First-principles data

Task: estimate the HSE result for a Sn₃PtRh₂La₃(101̄0) slab (space group P6̄2m) (6.5 Å thick film).
Answer: workfunction 2.44 eV

Q: What does HSEsol give for the (110) surface of Ni2AuCu (space group P4mm) (5.7 Å film) (remark: doubtful)?
A: The workfunction is 4.63 eV.

Task: estimate the PBEsol+D3 result for a CdTe(001) slab (space group Pmmn) (13.8 Å thick film).
Answer: workfunction 4.35 eV
As measured, CdTe (F-43m) has a work function of 5.5 eV (p-type).

Q: What does r²SCAN give for a CuCaO₂(110) slab (space group Cmmm) (18.9 Å thick film)?
A: The workfunction is 5.78 eV.